Simulation summary

intermetallic ZrRhGa [P63/mmc] / SevenNet-l3i5 (machine-learned potential) / enthalpy of formation -0.76 eV per atom
MnCo2PdNi4 [Pmmm] / LDA (remark: doubtful) / enthalpy of formation 0.06 eV per atom
tantalum nickel germanide (TaNiGe) [P4/nmm] / r2SCAN / enthalpy of formation -0.39 eV per atom
Co2Ge3Si [Aem2] / r2SCAN / enthalpy of formation -0.09 eV per atom
Sr3Ca3As4P2 [P-62m] / PET-OMAD-S+D3(BJ) (machine-learned potential) / enthalpy of formation -1.12 eV per atom
Cs2Cd2PBi [P4mm] / HSE06 / enthalpy of formation -0.35 eV per atom
intermetallic CrRhAu [P4/nmm] / MACE-MPA-0 (machine-learned potential) (remark: not the ground state) / enthalpy of formation 0.08 eV per atom
MoSn4 [I-42m] / optPBE-vdW (remark: doubtful: it includes the strain energy of another functional's geometry) / enthalpy of formation 0.18 eV per atom
intermetallic VPt5 [P4/mmm] / r2SCAN / enthalpy of formation -0.30 eV per atom
Li2LaSbTe3S [Pm] / r2SCAN+D3(BJ)+SOC / enthalpy of formation -1.16 eV per atom
Pb3CdSnTe5 [R-3m], R3m order with 14% unlike pairs / PET-MAD-S 1.6 (machine-learned potential) / enthalpy of formation -0.45 eV per atom
intermetallic IrPt [Pm-3m] / RPA@r2SCAN (remark: doubtful: it includes the strain energy of another functional's geometry) / enthalpy of formation 0.39 eV per atom
C18H12ClN3O3 [P-1] / rVV10 (remark: doubtful: the cell isn't fully relaxed) / enthalpy of formation -0.17 eV per atom
Sr2YScAu4Zn4 [C2/m] / BLYP (remark: doubtful: it includes the strain energy of another functional's geometry) / enthalpy of formation -0.70 eV per atom
Sc7BiO4Te8 [I4mm] / PBEsol / enthalpy of formation -1.68 eV per atom
NaLi3H4Se4 [P2] / PBEsol / enthalpy of formation -0.62 eV per atom
TaTi2Si3C6 [P3m1] / PET-OMat-S (machine-learned potential) / enthalpy of formation -0.03 eV per atom
rubidium thallium silver telluride (RbTlAg2Te2) [P-3m1] / PBEsol / enthalpy of formation -0.37 eV per atom
Nb2Pd7 [C2/m] / PET-OMat-S (machine-learned potential) / enthalpy of formation -0.17 eV per atom
Sr2GeS3 [C2/c] / WC / enthalpy of formation -1.65 eV per atom
copper tin antimonide (CuSnSb2) [I-42d] / PET-OMAD-S (machine-learned potential) / enthalpy of formation 0.13 eV per atom
intermetallic YNi4SnAl2 [R-3m] / MACE-MPA-0 (machine-learned potential) / enthalpy of formation -0.43 eV per atom
SnSiC2 [Pmm2] / r2SCAN+rVV10 / enthalpy of formation 0.75 eV per atom
Ge6H12N3OP [R3m] / rVV10 / enthalpy of formation 0.02 eV per atom